Co3Ni4Pd intermetallic (space group R-3m, No. 166) by r2SCAN => energy of formation 0.06 eV per atom
tin niobium oxide SnNb2O5 (space group P21/c, No. 14) by r²SCAN+rVV10 => energy of formation -2.51 eV per atom
tantalum niobium oxide Ta2NbO8 (space group C2/m, No. 12) by r2SCAN => net moment 0.00 μB per atom
hexagonal alpha-Al2S3 by r2SCAN => net moment 0.00 μB per atom
TcAl2 intermetallic (space group I4/mmm, No. 139) by r2SCAN => energy of formation -0.45 eV per atom
barium cobalt iron nitride Ba4CoFeN4 (space group P21/m, No. 11) by r2SCAN => density 5.30 g/cm³, cohesive energy 4.25 eV/atom, states at Fermi level 0.117 per eV per atom
MnSb2Se5 (space group P1, No. 1) by r²SCAN+rVV10 (remark: the magnetic order is undecided) => net moment 0.38 μB per atom
magnesium molybdenum selenide Mg2MoSe3 (space group P1, No. 1) by r²SCAN+rVV10 => density 5.14 g/cm³, energy above competing phases 284 meV/atom, cohesive energy 3.84 eV/atom